First-principles data

With r²SCAN, we obtain for InSi32Sb8 (space group R-3m) a bulk elastic modulus of 33 GPa.

With r²SCAN+rVV10, we obtain for RbLiSn2 (space group C2/c) a bulk elastic modulus of 15 GPa.

With r²SCAN+rVV10, we obtain for Pd4InAl (space group P2_1/m) a bulk elastic modulus of 165 GPa.

Calculations on Mo6Ni3GaN2 (space group P21) with r²SCAN yield a bulk elastic modulus of 282 GPa.

With r²SCAN, we obtain for Rb6BaBi4Hf4O18 (space group P2/m) a bulk elastic modulus of 48 GPa.

Calculations on thiospinel CuTi2S4 (space group Fd-3m) with r²SCAN yield a bulk elastic modulus of 100 GPa.

With r²SCAN+rVV10, we obtain for Al2Ge5O13 (space group P2/m) a bulk elastic modulus of 235 GPa.

Calculations on orthorhombic ZnSiN2 (space group Pna21) with r²SCAN+rVV10 yield a bulk elastic modulus of 221 GPa.

Calculations on pyrochlore Sn2Nb2O7 with r²SCAN+rVV10 yield a bulk elastic modulus of 155 GPa.

With r²SCAN+rVV10, we obtain for Ga4Al5Sb9 (space group I-4m2) a bulk elastic modulus of 57 GPa.

Calculations on ZrMnGe (space group P-62m) with r²SCAN yield a bulk elastic modulus of 119 GPa.

With r²SCAN, we obtain for Y3Al4Si5 (space group R-3m) a bulk elastic modulus of 79 GPa.

Calculations on YSbI6 (space group R3) with r²SCAN+rVV10 yield a bulk elastic modulus of 12 GPa.

With r²SCAN+D4, we obtain for GaAl2Se3 (space group C2/m) a bulk elastic modulus of 25 GPa.

With r²SCAN+rVV10, we obtain for Sb4TeSe5 (space group C2/m) a bulk elastic modulus of 35 GPa.

With r²SCAN, we obtain for HfSi5N8 (space group C2/m) a bulk elastic modulus of 235 GPa.

With r²SCAN+U, we obtain for Cu6Ge5O14(CO4) (space group P1) a bulk elastic modulus of 71 GPa.

With r²SCAN, we obtain for NaBaScWO6 (space group F-43m) a bulk elastic modulus of 161 GPa.

With r²SCAN+rVV10, we obtain for CsZr12Ge12Sb8Te4 (space group Cmmm) a bulk elastic modulus of 63 GPa.

Calculations on YThN2 (space group R-3m) with r²SCAN yield a bulk elastic modulus of 171 GPa.

Calculations on Ti2Ge (space group Pnma) with r²SCAN yield a bulk elastic modulus of 130 GPa.

With r²SCAN, we obtain for Na2Gd2HfSi3O12 (space group Ibca) a bulk elastic modulus of 126 GPa.

With r²SCAN, we obtain for YCuOTe (space group P4/nmm) a bulk elastic modulus of 82 GPa.

With r²SCAN+rVV10, we obtain for NaLiAc2O2Te2 (space group Pccm) a bulk elastic modulus of 53 GPa.